Calculated properties

Formula	Space group	System	Theory	Remark	Phonon frequency f_50 at 50% of the accumulated κph [THz]	Phonon mean free path ℓ at which the normalised accumulated κ is 50% [nm]
4H-SiC	-	Ca replacing C, 4H polytype, hexagonal (h) C site, charge -1, 1 unpaired electron, Ca relaxed off the site, no free-carrier scattering, 1e20 defects/cm³, 300 K, relaxation-time approximation	r²SCAN + T-matrix and Boltzmann transport	this method missed its lab check on dopants that give free carriers; the defect's scattering is probably a little low; leaves out scattering by the defect's spin or reorientation; rough, as an atom is too loosely held to be harmonic; its structure depends on the supercell's size	2.6	1000
zinc-blende GaP	F-43m	F on P's site, charge +2, F relaxed off the site, no free-carrier scattering, 1e20 defects/cm³, 300 K, relaxation-time approximation	r²SCAN + T-matrix and Boltzmann transport	this method missed its lab check on dopants that give free carriers; the defect's scattering is probably a little low	1.2	490
MgO	-	N replacing O, defect charge -1, conc. 1E20 cm-3, temp. 300 K, relaxation-time approx., w/o free-carrier scattering	r²SCAN + T-matrix and Boltzmann transport	this method missed its lab check on dopants that give free carriers; the defect's scattering is probably a little low	6.3	42
GaAs	-	W in an interstitial position, 1e20 neutral defects per cm³ at 300 K, in the relaxation time approximation	HSE06 (partly with r²SCAN force constants) + T-matrix and Boltzmann transport	the same calculation in r2SCAN missed its lab check; from a small supercell, whose images affect the defect strongly	1.2	240
C	Fd-3m, no. 227	substitutional Sb impurity, defect charge +1, conc. 1E20 cm-3, temp. 300 K, relaxation-time approx., w/o free-carrier scattering	PBEsol (partly with r²SCAN force constants) + T-matrix and Boltzmann transport	the same calculation in r2SCAN missed its lab check on dopants that give free carriers; from a small supercell, whose images affect the defect strongly	13	110
ZnInGaO4	R3m, no. 160	Sn replacing Ga, ordered structure, +1 charge state, defect concentration 1×10²⁰ cm⁻³, 300 K, RTA, electron-phonon scattering neglected	PBEsol (partly with r²SCAN force constants) + T-matrix and Boltzmann transport	the same calculation in r2SCAN missed its lab check on dopants that give free carriers; the defect's scattering is probably a little low; the real, disordered material conducts heat much less well	1.6	210
alpha-Al2O3	-	Fe in an interstitial position, defect charge +2, conc. 1E20 cm-3, temp. 300 K, relaxation-time approx., w/o free-carrier scattering	PBEsol (partly with r²SCAN force constants) + T-matrix and Boltzmann transport	the same calculation in r2SCAN missed its lab check on dopants that give free carriers; the defect's scattering is probably a little low	4.0	58
β-Ga2O3	C2/m	Cl on O's site, threefold (two octahedral Ga neighbors) O site, charge +1, no free-carrier scattering, 1e20 defects/cm³, 300 K, relaxation-time approximation	HSE06 (partly with r²SCAN force constants) + T-matrix and Boltzmann transport	the same calculation in r2SCAN missed its lab check on dopants that give free carriers; the defect's scattering is probably a little low	2.1	78
AlN	-	As replacing Al, 1e20 neutral defects per cm³ at 300 K, in the relaxation time approximation	HSE06 (partly with r²SCAN force constants) + T-matrix and Boltzmann transport	the same calculation in r2SCAN missed its lab check	5.2	68
AlAs	-	N replacing As, 1e20 neutral defects per cm³ at 300 K, in the relaxation time approximation	HSE06 (partly with r²SCAN force constants) + T-matrix and Boltzmann transport	the same calculation in r2SCAN missed its lab check	1.7	430
ZnO	-	S replacing O, 1e20 neutral defects per cm³ at 300 K, in the relaxation time approximation	r²SCAN + T-matrix and Boltzmann transport	this method missed its lab check	2.0	120
zinc-blende Ge0.5Si0.5	F-43m, no. 216	Sb replacing Si, ordered structure, +1 charge state, defect concentration 1×10²⁰ cm⁻³, 300 K, RTA, electron-phonon scattering neglected	r²SCAN + T-matrix and Boltzmann transport	this method missed its lab check on dopants that give free carriers; the real, disordered material conducts heat much less well	1.6	440
diamond cubic Si	Fd-3m	Ca on Si's site, charge +1, 1 unpaired electron, Ca relaxed off the site, no free-carrier scattering, 1e20 defects/cm³, 300 K, relaxation-time approximation	r²SCAN + T-matrix and Boltzmann transport	this method missed its lab check on dopants that give free carriers; leaves out scattering by the defect's spin or reorientation; rough, as its spin state depends on the k-points; rough, as an atom is too loosely held to be harmonic; its structure depends on the supercell's size	2.7	79
InAs	-	Cu in an interstitial position, defect charge +1, conc. 1E20 cm-3, temp. 300 K, relaxation-time approx., w/o free-carrier scattering	r²SCAN + T-matrix and Boltzmann transport	this method missed its lab check on dopants that give free carriers; the defect's scattering is probably a little low; the host's gap nearly or wholly closes in this functional	0.94	410
β-Si3N4	-	B replacing N, 2c (on the threefold axis) N site, neutral, B relaxed off the site, 1e20 defects/cm³, 300 K, relaxation-time approximation	HSE06 (partly with r²SCAN force constants) + T-matrix and Boltzmann transport	the same calculation in r2SCAN missed its lab check; this method makes the pure crystal's conductivity far too high	3.9	400
GaN	-	Si replacing Ga, defect charge +1, conc. 1E20 cm-3, temp. 300 K, relaxation-time approx., w/o free-carrier scattering	r²SCAN + T-matrix and Boltzmann transport	this method missed its lab check on dopants that give free carriers; the defect's scattering is probably a little low	2.4	740
B3 AlP	-	Sn replacing Al, defect charge +1, conc. 1E20 cm-3, temp. 300 K, relaxation-time approx., w/o free-carrier scattering	r²SCAN + T-matrix and Boltzmann transport	this method missed its lab check on dopants that give free carriers; the defect's scattering is probably a little low	3.9	74
bixbyite In2O3	Ia-3, no. 206	Sc replacing In, 1×10²⁰ cm⁻³ of neutral defects at In(C2) sites, BTE-RTA at 300 K	HSE06 (partly with r²SCAN force constants) + T-matrix and Boltzmann transport	the same calculation in r2SCAN missed its lab check	1.5	120
diamond-cubic Ge	Fd-3m	interstitial B, charge +1, no free-carrier scattering, 1e20 defects/cm³, 300 K, relaxation-time approximation	HSE06 (partly with r²SCAN force constants) + T-matrix and Boltzmann transport	the same calculation in r2SCAN missed its lab check on dopants that give free carriers; from a small supercell, whose images affect the defect strongly	1.0	1100
cubic BN	-	Ta replacing B, defect charge +2, conc. 1E20 cm-3, temp. 300 K, relaxation-time approx., w/o free-carrier scattering	HSE06 (partly with r²SCAN force constants) + T-matrix and Boltzmann transport	the same calculation in r2SCAN missed its lab check on dopants that give free carriers; the defect's scattering is probably a little low; from a small supercell, whose images affect the defect strongly	13	67